Simulation summary

FeCoNiAl (#216), substitutional iridium impurity at the cobalt site (Ir_Co), substituted fraction x = 1/8 | PBEsol+DMFT | max. long-lived d moment (PM state) 2.474 μB | maximum instantaneous local moment of a d shell 2.698 μB
CoPt4 (#139), substitutional copper impurity at the cobalt site (Cu_Co), substituted fraction x = 1/5 | PBEsol+DMFT | max. long-lived d moment (PM state) 1.548 μB | maximum instantaneous local moment of a d shell 1.920 μB
Mn4Co8Zn3In (#221) | PBEsol+DMFT | max. long-lived d moment (PM state) 3.189 μB | maximum instantaneous local moment of a d shell 3.417 μB
FeCoP4 (#10), neutral missing iron atom (v_Fe), 24-atom simulation cell | PBEsol+DMFT | max. long-lived d moment (PM state) 0.193 μB | maximum instantaneous local moment of a d shell 1.571 μB
Mo2V2S3Se5 (#6), substitutional niobium impurity at the molybdenum site (Nb_Mo) (next to 4 S and 2 Se), substituted fraction x = 1/4 | PBEsol+DMFT | max. long-lived d moment (PM state) 0.490 μB | maximum instantaneous local moment of a d shell 1.853 μB
MgMoN2 (#194), substitutional tin impurity at the magnesium site (Sn_Mg), substituted fraction x = 1/8 | PBEsol+DMFT | max. long-lived d moment (PM state) 0.037 μB | maximum instantaneous local moment of a d shell 1.678 μB
Mn4Ir2Rh4Pt2Al3Ga (#42) | PBEsol+DMFT | max. long-lived d moment (PM state) 3.893 μB | maximum instantaneous local moment of a d shell 4.005 μB
Ti5Ge3O (P63/mcm), Zr substituting for Ti (8-fold site), 1 in 20 | PBEsol+DMFT | max. long-lived d moment (PM state) 0.154 μB | maximum instantaneous local moment of a d shell 1.646 μB
PdPt3O2Cl4 (#12) | PBEsol+DMFT | max. long-lived d moment (PM state) 0.089 μB | maximum instantaneous local moment of a d shell 0.842 μB
MnAsS4, nanosheet | PBEsol+DMFT | max. long-lived d moment (PM state) 2.434 μB | maximum instantaneous local moment of a d shell 2.820 μB
Sr2MgRhO6 (#87) | PBEsol+DMFT (remark: not the ground state) | max. long-lived d moment (PM state) 1.501 μB | maximum instantaneous local moment of a d shell 2.050 μB
FeZn (P4/mmm), (110) surface, 5.4 Å film | PBEsol+DMFT | max. long-lived d moment (PM state) 2.303 μB | maximum instantaneous local moment of a d shell 2.541 μB
PdBi2MnO6 (#146), substitutional iron impurity at the manganese site (Fe_Mn), substituted fraction x = 1/4 | PBEsol+DMFT (remark: not the ground state) | max. long-lived d moment (PM state) 4.390 μB | maximum instantaneous local moment of a d shell 4.468 μB
W4Mo4Cr (Fmmm) | PBEsol+DMFT | max. long-lived d moment (PM state) 0.224 μB | maximum instantaneous local moment of a d shell 1.965 μB | quasiparticle mass renormalization 1.108
wurtzite boron phosphide (#186), substitutional chromium impurity at the boron site (Cr_B), substituted fraction x = 1/36 | PBEsol+DMFT | max. long-lived d moment (PM state) 2.964 μB | maximum instantaneous local moment of a d shell 3.264 μB
(1 0 1)-oriented HfTi3Mn2 surface (#123), 8.6 Å slab | PBEsol+DMFT | max. long-lived d moment (PM state) 2.964 μB | maximum instantaneous local moment of a d shell 3.288 μB
TaMo (#99) | PBEsol+DMFT | max. long-lived d moment (PM state) 0.099 μB | maximum instantaneous local moment of a d shell 1.746 μB
RbMnAs (#129) | PBEsol+DMFT | max. long-lived d moment (PM state) 3.327 μB | maximum instantaneous local moment of a d shell 3.535 μB
Mn2FeAl3 (#123) | PBEsol+DMFT | max. long-lived d moment (PM state) 2.568 μB | maximum instantaneous local moment of a d shell 2.974 μB
Mn3Ga4 (#166) | PBEsol+DMFT | max. long-lived d moment (PM state) 2.695 μB | maximum instantaneous local moment of a d shell 3.055 μB
Y3Pd2Mg (#123) | PBEsol+DMFT | max. long-lived d moment (PM state) 0.020 μB | maximum instantaneous local moment of a d shell 0.753 μB | quasiparticle mass renormalization 1.005
Nb2WSe6 (#12) | PBEsol+DMFT | max. long-lived d moment (PM state) 0.058 μB | maximum instantaneous local moment of a d shell 1.690 μB | quasiparticle mass renormalization 1.043
CsGdMnSe3 (Cmcm) | PBEsol+DMFT (remark: not the ground state) | max. long-lived d moment (PM state) 4.688 μB | maximum instantaneous local moment of a d shell 4.722 μB
stannite CZTSe, substitutional rhodium impurity at the copper site (Rh_Cu), Rh doping level: 25% | PBEsol+DMFT | max. long-lived d moment (PM state) 1.354 μB | maximum instantaneous local moment of a d shell 1.647 μB
(11-20)-oriented IrCo2Ni surface (#187), 3.9 Å slab | PBEsol+DMFT | max. long-lived d moment (PM state) 1.577 μB | maximum instantaneous local moment of a d shell 1.882 μB | quasiparticle mass renormalization 4.693
RuAl2 (Fddd), (010) surface, 8.0 Å film | PBEsol+DMFT | max. long-lived d moment (PM state) 0.087 μB | maximum instantaneous local moment of a d shell 1.427 μB | quasiparticle mass renormalization 1.089
Fe3PtNi4 (#139) | PBEsol+DMFT | max. long-lived d moment (PM state) 2.529 μB | maximum instantaneous local moment of a d shell 2.757 μB
(0 1 0)-oriented Fe2Pt3 surface (#43), 6.5 Å slab | PBEsol+DMFT | max. long-lived d moment (PM state) 2.954 μB | maximum instantaneous local moment of a d shell 3.065 μB
(0001)-oriented Fe9PtPd2 surface (#164), 6.4 Å slab | PBEsol+DMFT | max. long-lived d moment (PM state) 2.528 μB | maximum instantaneous local moment of a d shell 2.764 μB
CsCl-type cobalt monosilicide (#221), substitutional gold impurity at the cobalt site (Au_Co), substituted fraction x = 1/16 | PBEsol+DMFT | max. long-lived d moment (PM state) 0.255 μB | maximum instantaneous local moment of a d shell 1.326 μB
Cu2C3S3 (#2), substitutional ruthenium impurity at the copper site (Ru_Cu) (site 2 of 3), Ru doping level: 12.5% | PBEsol+DMFT | max. long-lived d moment (PM state) 0.725 μB | maximum instantaneous local moment of a d shell 1.545 μB
ScTi3 (#194) | PBEsol+DMFT | max. long-lived d moment (PM state) 0.171 μB | maximum instantaneous local moment of a d shell 1.690 μB